DFT results

Y3RhGa3 (space group C2/m) by r2SCAN meta-GGA => volume per atom 22 Å³ per atom